Simulation summary

Hf2TiSiO8 (Cmm2), -3% biaxial strain in the (001) plane, other dimensions held
functional: PBEsol
calculated band gap: 2.24 eV

ordered Hg₀.₅Cd₀.₅S₀.₅Te₀.₅ (No. 160), -1% equibiaxial strain in (0001)
functional: rev-vdW-DF2
remark: without LO-TO splitting
ω_max(Γ): 247 1/cm

RuNi₃Cu₄ (No. 35), [010]–[100] shear strain: +3.38%
functional: vdW-DF-C09
calculated band gap: 0.00 eV

Ge2Ga2S5 (P-3m1), -1.2% biaxial strain in the (0001) plane
functional: r2SCAN+rVV10
a: 3.587 angstrom
length of lattice vector c: 15.12 angstrom
mass density: 4.388 g cm⁻³
⟨dNN⟩: 2.491 angstrom
smallest first-neighbour distance of sulfur: 2.347 angstrom
largest S–ligand distance in the first coordination shell: 2.683 angstrom